{"formula": "diamond cubic Si", "sg": "Fd-3m", "case": "interstitial Ru, charge -1, spin 1/2, about D2d symmetry, nucleus: Si with 4 Si at 2.35 to 2.36 Å, 4.48 Å from the atom with the most spin, mean of 4 alike", "xc": "PBEsol on HSE06 geometries", "remark": "the isotropic part lacks core polarization", "²⁹Si isotropic hyperfine coupling constant [MHz]": 0.22, "anisotropic ²⁹Si hyperfine constant b (A∥ = a + 2b) [MHz]": -0.25}
{"formula": "α-quartz silicon dioxide", "case": "substitutional vanadium on the silicon site, charge 0, spin 1/2, about C2 symmetry, nucleus: Si with 4 O at 1.61 to 1.62 Å, 3.18 Å from the atom with the most spin, mean of 2 alike", "xc": "PBEsol on HSE06 geometries", "remark": "the isotropic part lacks core polarization", "²⁹Si isotropic hyperfine coupling constant [MHz]": -5.03, "anisotropic ²⁹Si hyperfine constant b (A∥ = a + 2b) [MHz]": -0.96}
{"formula": "4H-silicon carbide", "case": "Cl(C) center, 4H polytype, charge +2, spin 1/2, on the hexagonal site of C, about Cs symmetry, nucleus: Si with 4 C at 1.89 to 1.91 Å and 1 Si at 2.63 Å, 2.63 Å from the atom with the most spin", "xc": "HSE06", "remark": "rough, as it's sensitive to the k-mesh; the isotropic part lacks core polarization", "²⁹Si isotropic hyperfine coupling constant [MHz]": -1.48, "anisotropic ²⁹Si hyperfine constant b (A∥ = a + 2b) [MHz]": -1.25}
{"formula": "β-silicon nitride", "sg": "P6_3/m", "case": "Al(Si)-O(i) complex, charge 0, spin 1/2, about C1 symmetry, nucleus: Si with 4 N at 1.70 to 1.78 Å, 2.43 Å from the atom with the most spin", "xc": "DD-PBE0 on HSE06 geometries", "remark": "the isotropic part lacks core polarization", "²⁹Si isotropic hyperfine coupling constant [MHz]": 2.69, "anisotropic ²⁹Si hyperfine constant b (A∥ = a + 2b) [MHz]": -0.61}